The etch step (*O)3Si(CH3) + H2O(g) → (*O)2Si(CH3)(OH) + *OH (H2O breaking the Si-O back bond) on (101) surface of α-cristobalite SiO2 with a single-silanol density of 4.9 nm⁻² (1.63 nm² cell) was studied in HSE06-D3(BJ)//r²SCAN+rVV10, where its computed band gap of the thin slab before the reaction step, including surface states equals 7.56 eV, its vacuum-aligned HOMO level of the starting slab equals -8.83 eV, its slab LUMO energy vs. vacuum before the reaction step equals -1.27 eV, its computed transition-state bandgap of the thin slab with surface states equals 7.17 eV and its computed electronic gap of the thin slab model with surface-bound products, counting surface states equals 7.45 eV.

An O atom (of a hydroxyl; neighbours Ga at 1.88 Å (which has 4 O), In at 2.18 Å (5 O); H at 0.988 Å; 0.99 Å from the defect) at interstitial H (charge +1; as a hydroxyl; nearest metals Ga at 2.3 Å, In at 2.8 Å, In at 2.9 Å, In at 3.2 Å and In at 3.3 Å) in low-density amorphous structure of InGaZnO4 at 5.53 grams per cubic centimetre (1 eV broadening, energy scale calibrated to ZnO's measured peak) was studied in r²SCAN with a full core hole (remark: such values missed their lab check; a learned potential made the glass), where its oxygen K-edge photoabsorption onset (defined by σ reaching 0.25 Mb) equals 533.37 eV, its spectral centroid E_c of the oxygen K-edge absorption in the range 528 to 548 eV equals 539.53 eV, its photon energy of the 1st of 4 absorption maxima at the oxygen K edge equals 535.7 eV, its absorption peak position E_peak at the O K edge (peak 2 of 4) equals 537.4 eV, its O K-edge photoabsorption peak location (no. 3 of 4) equals 538.8 eV and its O K-edge XAS peak position (4th of 4 peaks) equals 541.1 eV.